First-principles data

crystal	symmetry	system	method	remark	electron affinity [eV]	observed
RuSeTe	P2_13	(001) face, 12.3 Å thick film	rVV10	-	4.37	-
RbLi2BiCl6	R-3	(11-20) face, 6.6 Å thick film	HSE06	doubtful: the cells may differ in a second way, such as a distortion that only some of them made, so their differences needn't come from the stated change	3.11	-
CsAuSe3	C2/c	(010) face, 13.1 Å thick film	LDA	-	3.87	-
CsNaPo	P4/nmm	(100) face, 10.7 Å thick film	LDA	-	1.92	-
TaOI2	C2/m	sheet, 1 layer	mTASK	-	3.56	-
B3NPAs	Cm	(010) face, 5.9 Å thick film	r2SCAN+D4	-	4.16	-
perovskite zinc metagermanate	Pnma	(001) face, 10.0 Å thick film	r²SCAN	-	5.32	-
LiMgH3	R-3	(11-20) face, 9.9 Å thick film	LAK	-	1.79	-
K2CdCl4	C2/m	(100) surface, 17.2 Å film	r2SCAN-L	-	2.08	-
antimony triselenide (Sb2Se3)	P2_1/m	(010) face, 6.0 Å thick film	optB88-vdW	-	4.80	Sb2Se3 (Pnma): electron affinity 4.15 eV
cubic Cs2NaAlF6	Fm-3m	(110) face, 12.1 Å thick film	PBEsol	-	1.65	-
LuHOSe	P2_1/m	(100) face, 5.1 Å thick film	r²SCAN	-	2.54	-